Computed values

According to HSE06, oxygen vacancy (V_O) close to the interface between amorphous SiO2 and amorphous InGaZnO4 (model 2) (z = 2.1 Å into a-InGaZnO4 (z = 0 at interface 2), bonding neighbors: 1 Ga, 2 In, 1 Zn) (remark: one site in one model; a metastable level; the glass itself may hold the carrier; a charge may be bound only by the small cell; this method missed its lab check; includes rebonding) has an energy of the vertical 0 → +1 charge transition level measured from the valence band edge of amorphous InGaZnO4 of 1.30 eV, an E(q = +1, geometry of q = 0) − E(q = +1, relaxed geometry) of 1.30 eV and a mass-weighted distortion ΔQ (+1/0) of 9.9 amu^½ Å.
At the HSE06 level, an O vacancy near the interface of amorphous Al2O3 on amorphous InGaZnO4 (5.1 Å into the amorphous Al2O3 from interface 1, at a site bonded to 4 Al) (remark: one site in one model; one charge is only metastable; this method missed its lab check; includes rebonding) shows an energy of the vertical 0 → +1 charge transition level measured from the valence band edge of amorphous InGaZnO4 of 1.58 eV, an E(q = +1, geometry of q = 0) − E(q = +1, relaxed geometry) of 1.74 eV and a mass-weighted distortion ΔQ (+1/0) of 4.1 amu^½ Å.